With r²SCAN+rVV10, we obtain for a PtS2 monolayer on a polar α-In2Se3 monolayer (2×2 PtS2 on the octahedral side of a √3×√3 polar layer strained to match, 30° twist, P away from PtS2) (remark: not checked against measurements) an E_VBM(PtS2) − E_vac(below the polar layer) of -5.154 eV. With r²SCAN+rVV10, we obtain for wurtzite Al0.67Sc0.33N with Mg on 18.8% of the cation sites and compensating vacancies on 6.25% of the N sites (stress-free, one quasi-random Al23Sc16Mg9N45 cell, single domain) a clamped-ion piezoelectric constant e33 of -0.25 C m⁻², an ionic contribution to the piezoelectric coefficient e33 of 3.15 C m⁻² and an unrelaxed-ion elastic constant C33 of 300 GPa. With r²SCAN+rVV10, we obtain for wurtzite GaN alloyed with Sc at 50% of the cation sites ((0001) film, equibiaxial strain -2%, one SQS realization, cell contents Ga24Sc24N48) a crystal volume per cation-sublattice site of 25.03 Å3, a lattice parameter ratio c/a of 1.586, an average internal parameter u of 0.3860 and a σ∥ (mean in-plane stress, tensile positive) of -4.4 GPa. With r²SCAN molecular dynamics, we obtain for the As primary knock-on atom (PKA) in gallium arsenide (F-43m, cubic) (144-atom simulation box at 0 K, 4 bonded Ga neighbours, impulse along [0.75 0.4 1] at 54° to the direction towards one of them, As atom 3.8 Å forward along the recoil axis and 1.3 Å off it) (remark: not checked against measurements; from the kinematics of one head-on collision with a free atom) a threshold H ion energy for any lasting displacement damage of 261 eV, a threshold He ion energy for any lasting displacement damage of 71.1 eV, a threshold B ion energy for any lasting displacement damage of 31.1 eV, a threshold F ion energy for any lasting displacement damage of 21.2 eV, a threshold Ar ion energy for any lasting displacement damage of 15.1 eV and a threshold As ion energy for any lasting displacement damage of 13.7 eV. Calculations on germanium at the silicon position (Ge_Si) in nickel monosilicide (Pnma, orthorhombic) with RPBE + defect scattering theory (remark: not checked against measurements) yield an orientationally averaged specific residual resistivity (dilute limit) of 0.317 μΩ cm per at.%. Calculations on the reaction Ru(dmbd)(CO)3 → C9H9O3Ru* + H* (by C-H scission; Ru(dmbd)(CO)3 = tricarbonyl(2,3-dimethylbutadiene)ruthenium) at a full inhibitor layer of ethanol (bound by EtOH → C2H5O* + ½ H2; 5.7 per nm²), less one molecule per cell, on clean Ru(0001) surface (A = 1.57 nm², P = 10 Pa) with transition-state theory on rev-vdW-DF2//r²SCAN+rVV10 (remark: not checked against measurements; an unconfirmed saddle; the inhibitors move aside, over an unknown barrier; with estimated vibrations) yield a lg(k/s⁻¹) for the reaction starting from the adsorbed state, 250 °C of -2.7. Calculations on the first transition state in the aqueous cleavage of the Si-O bond of SiF3-OSO2OH (a cluster model of SiO2 in sulfuric acid) by HF (3 further explicit waters, etchant at 1 mol/L, associative path; at this point: Si-F forms and 2 H transfers) with B3LYP-D4/C-PCM yield a Si–O distance to the leaving group of 1.629 angstrom, a modulus of the imaginary frequency ωi of 200 cm^-1, a Si-F distance (forming bond) of 2.284 angstrom and an angle of the bond being formed to the leaving-group bond of 81 deg. With r²SCAN+rVV10, we obtain for a polar tetragonal (P4mm) PbTiO3(001) slab between the (001) faces of two short-circuited rhodium electrodes (17 cation planes thick, ending in PbO, fcc Rh strained to fit the film, abrupt single-domain model) (remark: this method missed its lab check; includes any change in the interface's bonding) a switching-induced shift of the electron injection barrier (P away from minus toward the electrode) of 0.23 eV, a change in electron Schottky barrier height on polarization reversal, scaled to a thick film (P away from minus toward the electrode) of 0.23 eV and an effective screening length of 0.011 angstrom. Calculations on the reaction SiH2Br* → SiHBr* + H* on Si-terminated ZrSi2(021) (axes c < a < b) with harmonic transition-state theory on r²SCAN+rVV10//rev-vdW-DF2 (remark: the same calculation in rev-vdW-DF2 missed its lab check on barriers) yield a log10 of the forward rate constant in s⁻¹ at 200 °C of 7.3, a log10 of the forward rate constant in s⁻¹ at 300 °C of 8.3, a log10 of the forward rate constant in s⁻¹ at 400 °C of 9.0 and a log₁₀(k_−1/s⁻¹), reverse step, per site with θ = 1 for each reacting adsorbate, T = 300 °C of 4.2. With HSE, we obtain for interstitial Li in beta-Si3N4 (P63/m) (with the pure elements as reservoirs) (remark: a lower state may be missing; not checked against measurements) a defect formation energy E^f for a mid-gap Fermi level of 0.01 eV, a lowest-formation-energy charge state at midgap of 1 e and a formation energy at the VBM for charge state +1 of -2.87 eV. Calculations on HF on fluorinated wurtzite ZnO(10-10) with 11.9 F/nm² (molecular adsorbate, areal density 0.75 nm⁻²) with r²SCAN+rVV10 (remark: not checked against measurements; the surface is metastable, as it has a lower form; at best metastable, as a reacted form is lower in r2SCAN+rVV10) yield an adsorption energy, defined as E(adsorbate/surface) − E(surface) − E(free adsorbate) of -0.61 eV. With harmonic transition-state theory on optB88-vdW//rev-vdW-DF2, we obtain for the reaction MoO2I2* → MoO2I* + I* on Si-terminated tetragonal MoSi2(112) (remark: the same calculation in rev-vdW-DF2 missed its lab check on barriers; the surface itself rearranges; the barrier may be too low, as DFT didn't follow the whole path) a log10 of the forward rate constant in s⁻¹ at 200 °C of 11.5, a log10 of the forward rate constant in s⁻¹ at 300 °C of 11.6, a log10 of the forward rate constant in s⁻¹ at 400 °C of 11.8 and a log₁₀(k_−1/s⁻¹), reverse step, per site with θ = 1 for each reacting adsorbate, T = 300 °C of 2.5.